Computed values

Compound; Space group; System; Theory; Remark; Result
free-standing Hf₀.₅Zr₀.₅O₂ slab (parent phase: tetragonal P42/nmc, orientation: (100), cation layers: 8); -; indexed on a 3.6 × 3.6 × 5.2 Å cell, Hf and Zr in alternate planes, with 3 HF taken up on each face per 37 Å² cell; r2SCAN+rVV10; "not checked against measurements; it may have no barrier to the lower form; only metastable"; "surface stress component parallel to the 5.18 Å lattice vector (positive = tensile) -1.84 N/m; τ_⊥ (surface stress normal to the 5.18 Å cell edge, tension positive) -2.22 N/m; surface shear stress magnitude along the 5.18 Å cell vector 0.62 N/m"
dissociation of adsorbed Si₃H₈ into SiH₃SiHSiH₃* and H* on the Ru/Si-terminated (110) surface of CsCl-type RuSi at an extra Si precoverage of 14.4 nm⁻²; -; 0.97 nm² cell; rev-vdW-DF2; "this method missed its lab check on clean surfaces' barriers; the surface itself rearranges"; "E_a from the adsorbed reactant 0.61 eV; reverse E_a relative to isolated adsorbed products 1.13 eV; apparent activation energy relative to the gas-phase reactant 0.08 eV"
diamond cubic Si; -; defect pair of C in an interstitial position and Al on a lattice site, net spin 1 μB at charge 0 and 0 μB at charge -1, in a metastable form at charge -1; DD-r2SCAN; such barriers missed their lab check, and real ones can be far lower; "electron capture barrier E_b (classical, CCD, initial charge state q = 0) 0.07 eV; ΔE_b for e⁻ capture (Marcus), initial charge state 0 0.06 eV; Marcus barrier for hole capture in charge state -1 1.81 eV"
bixbyite In₂O₃; -; Ag substituting for In, on the In site with 6 O neighbours at a mean 2.18 Å, net spin 1 μB at charge +1 and 0 μB at charge 0, in a metastable form at charge 0; HISS + one-dimensional multiphonon theory with HSE06 coupling; "other routes probably dominate; such values missed their lab check badly, and real capture can be far faster"; direct MPE electron capture cross section at 300 K (initial charge +1) 6.3e-19 cm²
N-on-O substitutional defect near the amorphous HfO₂/amorphous InGaZn₄O₇ heterointerface; -; 6.5 Å into the amorphous InGaZn4O7 from interface 2, at a site bonded to 1 Ga + 1 In + 2 Zn; HISS; "one site in one model; includes a wider rearrangement of the stack; not converged with the cell's size; an unsure charge correction; the same calculation in HSE06 missed its lab check"; "effective correlation energy U for defect charge q = +4 -0.74 eV; effective correlation energy U for defect charge q = +3 -0.19 eV; effective correlation energy U for defect charge q = +2 0.47 eV"
h-BN; P6₃/mmc; C substituting for N, net spin 0 μB at charge +1 and 1 μB at charge 0; HISS; this method missed its lab check; "(+1/0) charge transition level above the VBM 0.21 eV; (+1/0) charge transition level below the CBM 6.05 eV"
Ru₄₈Mo₁₂N₄₀ in the amorphous state; -; melt-quenched; PBEsol; "some light atoms bonded to each other; not fully relaxed; a learned potential made the glass"; "closest Mo···Mo contact 2.69 Å; shortest Mo–N distance 1.87 Å; shortest Mo–Ru distance 2.43 Å; closest N···N contact 1.22 Å; shortest N–Ru distance 1.87 Å; closest Ru···Ru contact 2.36 Å"
SiHCl₃ adsorbed on the CH₃O-precovered Si-terminated NbSi₂(10-12) surface (3.9 CH₃O/nm²); -; 1.53 nm² cell; rev-vdW-DF2; "this method missed its lab check on clean surfaces; it may split as it lands"; adsorption energy E_ads (negative = bound) -0.54 eV
protonolysis reaction SiH(CH₃)₃(g) + PH₃(g) → CH₃Si(CH₃)₂PH₂(g) + H₂(g); -; -; ωB97X-D3(BJ); -; "singlet TS entropy relative to isolated reactants (T = 298 K, p = 1 bar) -139.8 J/(mol K); ZPE(TS) − ΣZPE(isolated reactants) for the singlet path -3.0 kJ mol⁻¹"
Mo; Im-3m; Ta-H pair (Ta on Mo's site and interstitial H), 108-site supercell; PBEsol on rescaled r2SCAN geometries; not checked against measurements; maximum binding energy among the configurations examined (attraction positive) 0.050 eV
clean (110)-oriented RuAl surface; -; "C atom (in C12H13Ru; bonded to H, 2 C and Ru, and to Ru of the surface) of reacted (benzene)(1,3-cyclohexadiene)ruthenium (split into C12H13Ru (on Al and Ru) and H (on Ru)), coverage 1.00 per nm²"; PBEsol ΔSCF on r2SCAN+rVV10 geometries; "not checked against measurements; other products may be lower"; core-level C 1s binding-energy shift (relative to C bonded to H, 2 C and Ru in gaseous Ru(C6H6)(chd), C-C 1.42 to 1.43 Å, C-Ru 2.13 Å, after adding the adsorbate-free surface's work function) -0.26 eV
clean monoclinic HfO₂(001) surface; -; "surface Hf atom (bonded to 6 O; 0.9 Å below the adsorbate-free surface's top heavy atom) beside intact adsorbed hexafluorobutadiene, coverage 0.95 per nm²"; PBEsol ΔSCF on r2SCAN+rVV10 geometries; "its lab check passed, but had no case like this; the surface is metastable, as it has a lower form; its calibration, in a metal, may not carry over; at best metastable, as a reacted form is lower; a bond of the surface opens; less sure for a transition metal in a compound"; binding energy E_b of the hafnium 4f7/2 level with respect to the vacuum level of the surface without adsorbates (calibrated to one measured line) 21.80 eV
rutile SnO2; P42/mnm; As on O's site, charge +3, As relaxed off the site, like an interstitial beside a vacancy, no free-carrier scattering, 1e20 defects/cm³, 300 K, relaxation-time approximation; PBEsol (partly with r2SCAN force constants) + T-matrix and Boltzmann transport; "the same calculation in r2SCAN missed its lab check on dopants that give free carriers; the defect's scattering is probably a little low"; "50% accumulation frequency of the lattice thermal conductivity 2.6 THz; phonon mean free path at 50% cumulative thermal conductivity 24 nm"
cubic MgO; Fm-3m; Sn substituting for Mg, net spin 0 μB at charge +2 and 1 μB at charge +1; DD-r2SCAN; "one charge is never the lowest (negative U); such values missed their lab check"; "E_em for electron capture at q = +2 (vertical, if radiative) 0.96 eV; vertical excitation energy from the defect level to the CBM, initial charge state +1 4.43 eV; classical (Franck-Condon) emission energy for radiative hole capture at charge +1 4.20 eV; vertical hole photoionization energy of the defect in charge state +2 7.66 eV"
the reaction Al(N(CH3)2)3* → Al(N(CH3)2)2* + N(CH3)2* on Al-terminated θ-CuAl2(001) precovered with 6.6 I per nm²; -; 1.83 nm² cell; r2SCAN+rVV10//rev-vdW-DF2; "the same calculation in rev-vdW-DF2 missed its lab check on clean surfaces' barriers; the surface itself rearranges; only an estimate, as no saddle converged; it binds differently on the clean surface; further bonds break past the saddle"; difference in gas-referenced transition-state energy between the covered and clean surfaces (covered − clean) 5.63 eV
polar orthorhombic Hf₀.₅Zr₀.₅O₂ (No. 29) with 3.12% of the anions replaced by C and 3.12% of the O sites vacant to balance charge; -; stress-free, one quasi-random Hf16Zr16C2O60 cell; r2SCAN+rVV10; -; "Born effective charge Z* of Hf (average) 5.18 e; Born effective charge Z* of Zr (average) 5.27 e; Born effective charge Z* of C (average) -3.43 e; Born effective charge Z* of O (average) -2.67 e"
reaction H2* → 2 H* on Si-terminated MnP-type RhSi(011) (axes b < a < c) precovered with 12.6 Si per nm²; -; 1.58 nm² cell; harmonic transition-state theory on optB88-vdW//rev-vdW-DF2; "the same calculation in rev-vdW-DF2 missed its lab check on clean surfaces' barriers; the search may have missed a lower arrangement of the layer"; "log10 of the forward rate coefficient in s⁻¹ at 200 °C 2.8; log10 of the forward rate coefficient in s⁻¹ at 300 °C 3.9; log10 of the forward rate coefficient in s⁻¹ at 400 °C 4.6; 300 °C reverse rate constant per site at unit coverages, log10(k/s⁻¹) 2.4; log10 of the reactive sticking probability at 300 °C -6.9"
zinc blende GaP; -; antisite Ga on the P sublattice, charge 0, spin 1, about C3v symmetry, nucleus: Ga with 3 P at 2.33 to 2.36 Å and 1 Ga at 2.50 Å, 2.5 Å from the atom with the most spin, mean of 3 alike; r2SCAN on HSE06 geometries; the ground state is unsure; Voronoi spin population of the atom 0.195 electrons
amorphous In-Ga-Zn oxide (In:Ga:Zn = 3:1:1); -; "O atom (bonded to 4 In; 3.44 Å from the defect) at an O vacancy holding two H (charge +2; as one H on metal and a hydroxyl; the missing O was bonded to 1 In and 2 Ga; nearest metals Ga at 1.9 Å, Ga at 2.2 Å, In at 2.8 Å, In at 3.4 Å and In at 3.5 Å)"; r2SCAN; "such values missed their lab check; a learned potential made the glass"; "NQCC C_Q for ¹⁷O 1.50 MHz; quadrupole asymmetry parameter η 0.68"
tetragonal ZnMgSe₂; P-4m2; Mn substituting for Mg, an ordered alloy; r2SCAN+rVV10 with HSE06 band edges; this method missed its lab check; "most positive stable charge state 1 e; lowest charge state that is stable 0.00 e"
hydroxylated (101) face of α-cristobalite SiO₂ with 4.9 OH nm⁻² present as single silanols; -; "band of the C-C stretch of CH bonded to two C and Hf (the lower in wavenumber of 2 such; one mode per cell) at the reacting site before the step O-Hf(C5H5)(NMe2)(OH)* + H2O → O-Hf(C5H5)(OH)2* + HNMe2 (earlier: HfCp(NMe2)3 binds at O-H and loses NMe2 as HNMe2, then H2O replaces the grafted group's NMe2 with OH, releasing HNMe2), 1.6 nm² cell"; rev-vdW-DF2; -; average interatomic distance in the bonds that stretch 1.422 Å
ligand-exchange pathway from IrF₆ + AlI₃ to IrF₅I + AlFI₂ in the gas phase; -; -; ωB97X-D3(BJ); -; entropy of reaction at 298 K and 1 bar 36.5 J/(mol K)
2H-AlN; -; defect pair of Zr substituting for Al and B substituting for Al, charge -1, Cs symmetry, local vibrational mode: the 2nd highest of 2; RPBE at r2SCAN's lattice; may lie within the host's longitudinal optical band; harmonic vibrational frequency 939 cm^-1
cubic NbC; Fm-3m; Pd diffusion via vacancies, on C's site, paired with a vacancy of C; r2SCAN; this method missed its lab check; activation energy for diffusion with a frozen-in vacancy concentration 3.08 eV
HfO₂/GaN(0001) interface with a nearby oxygen vacancy; -; 1.5 Å into the amorphous HfO2 from interface 2, the N face, (000-1), of GaN against HfO2, at a site bonded to 3 Hf; HSE06; one site in one model; "net magnetic moment (spin only) in charge state -2 0.00 μB; nearest Hf–Hf spacing across the vacancy for q = -2 2.92 Å; largest Hirshfeld-projected spin on any one atom, an Hf atom, charge state -2 0.13 μB"
Si₀.₅Ge₀.₅(100)-2×1 with 1 ML of Cl (one on every dimer atom); -; "surface Si atom (bonded to 2 Si and Ge, and to F of the adsorbate; 3.5 Å below the adsorbate-free surface's top heavy atom) beside reacted F2 (split into 2 × F (on Si)), coverage 0.82 per nm²"; HSE06 ΔSCF on r2SCAN+rVV10 geometries; "one random arrangement of the alloy; other products may be lower"; "binding energy E_b of the silicon 2p3/2 level with respect to the vacuum level of the surface without adsorbates (calibrated to one measured line) 106.45 eV; E_B(Si 2p3/2) − E_B(substrate Si 2p3/2) 1.02 eV"
BH₃ on B-precovered Ru(10-15) (11.8 B/nm²); -; 1.35 nm² cell; optB88-vdW//rev-vdW-DF2; the same calculation in rev-vdW-DF2 missed its lab check on clean surfaces; "adsorption energy E_ads (negative = bound) -2.49 eV; coverage-induced change in adsorption energy from the clean surface (positive if weaker) 0.14 eV"
gaseous AlHBr; -; name: bromohydridoaluminium; binary-encounter-Bethe (BEB) theory on G0W0 levels//ωB97X-D3(BJ); not checked against measurements; "total electron-impact ionization cross section Q_ion(70 eV) 8.24 Å²; total electron-impact ionization cross section Q_ion(100 eV) 7.49 Å²; total electron-impact ionization cross section Q_ion(200 eV) 5.39 Å²; total electron-impact ionization cross section Q_ion(500 eV) 2.94 Å²; total electron-impact ionization cross section Q_ion(1000 eV) 1.72 Å²"
single N atom adsorbed on W(100); -; -; PBEsol; "the same calculation in r2SCAN+rVV10 missed its lab check on barriers; probably depends on the cell's size"; lowest-barrier direction's hop activation energy 0.872 eV
β-Si₃N₄; P6₃/m; defect pair of C substituting for N and C substituting for N, in its lowest form at each charge; r2SCAN; "the pair may not be bound; its two charges lie on unlike sites or axes; not checked against measurements"; "(0/−2) charge transition level above the VBM 2.66 eV; pressure coefficient of the (0/-2) transition level relative to the valence band maximum 11 meV/GPa; pressure coefficient of the energy separation from the (0/-2) level up to the CBM 3 meV/GPa"
ZrO₂/SiO₂/(001) Si heterostructure; -; "O atom (bonded to 2 Si at 1.61 to 1.65 Å with an angle of 148°; 2.2 Å from the defect's centre; 1.1 Å into the amorphous SiO2 from the Si/SiO2 interface at the channel's upper face) at an O vacancy (charge 0; 0.1 Å into the amorphous SiO2 from the Si/SiO2 interface at the channel's upper face) in a stack"; PBEsol ΔSCF on HSE06 geometries; "atoms' shifts narrowly missed their lab check; one small model of the interface"; "O 1s core-level shift relative to the mean binding energy inside the defect-free amorphous SiO₂ on the channel's upper face -0.57 eV; initial-state part of the O 1s shift relative to the mean line inside the amorphous SiO₂ on the channel's upper face without the defect 0.05 eV; ΔE_FS(O 1s) relative to the mean line in defect-free amorphous SiO₂ on the channel's upper face -0.62 eV"
β-Ga2O3; C2/m; N on O's site next to a vacancy of Ga, on the Ga site with 4 O neighbours at a mean 1.84 Å and the O site with 3 Ga neighbours at a mean 1.87 Å, net spin 2 μB at charge 0 and 1 μB at charge -1; r2SCAN; "one charge is never the lowest (negative U); the host also self-traps holes; such values missed their lab check"; emission bandwidth at 0 K for hole capture by a center of charge -1 0.47 eV